As2Se3 [P-3m1], sheet, 1 layer | rVV10 | E_vac − E_VBM 5.59 eV
S4Se2Sn3 [C2/m, monoclinic] | PBEsol+D3(BJ) | directional harmonic mean hole mass ⟨1/m_h*⟩⁻¹ 0.630 mₑ
Cl2I2Zr [P2/c, monoclinic], neutral Cu at an interstitial site (Cu_i), periodic cell with 30 atoms | rVV10 | largest local magnetic moment (spin contribution) 0.198 Bohr magnetons
Y2MnGa3 [P63/mmc], (10-10) surface, 4.8 Å film | HSEsol | work function φ 3.12 eV
(11-20) LiLuTe2 surface [R-3m, rhombohedral], 18.9 Å thick | LDA | conduction band minimum below the vacuum level 4.07 eV
sillimanite (Al2O5Si), Li dopant on an Al site (LiAl) (4-fold site), on 1 of 8 sublattice sites | r2SCAN | net μ_spin per cell 2 Bohr magnetons | largest local magnetic moment (spin contribution) 0.747 Bohr magnetons
(010) ordered Cs0.75Na0.25Te surface [Immm, orthorhombic], 16.1 Å thick | PBEsol+D3 | work function φ 3.10 eV
Rb2NbCl6 [Fm-3m] | r2SCAN | theoretical E_g 0.00 eV
ordered Cs0.75Rb0.25ScS2 [R3m, rhombohedral] | HSE06 | density 3.737 g/cm^3 | mean nearest-neighbor separation 2.803 Å | unit-cell edge length a 7.725 Å | lattice parameter c 23.74 Å | mean bond length at the Cs site for 13-fold coordination 3.664 Å | mean bond length at the Rb site for 13-fold coordination 3.655 Å
BiVO4 [Pnna], Hf substituting for V, 1 in 8 | HSE06 | theoretical largest gap near E_F 3.072 eV | theoretical energy gap between occupied and unoccupied states 0.000 eV
MgAgP [F-43m] | r2SCAN | V/N 18.9 Å³/atom
CuNi4 [C2/m, monoclinic] | PBEsol (remark: doubtful: it relaxed to a cell whose proportions differ from the given one's by over 8%) | bulk modulus B 217 GPa
K2LiInAs2 [Cmce], (110) surface, 14.8 Å film | HSE06 | E_vac − E_VBM 3.94 eV
(001) O4SnZr surface [C2/c, monoclinic], 7.6 Å thick | PBEsol | conduction band minimum below the vacuum level 4.05 eV
La2ScRh4Ge3 [C222], Ga substituting for Ge (8-fold site), 1 in 9 | HISS | electronic DOS in a window of about ±0.4 eV centered on the Fermi energy 0.419 states/eV per atom
CoGaZr4 [P4/mcc, tetragonal] | r2SCAN | unit-cell edge length a 6.544 Å | lattice parameter c 5.455 Å | density 7.016 g/cm^3 | mean nearest-neighbor separation 2.709 Å | minimum interatomic distance 2.705 Å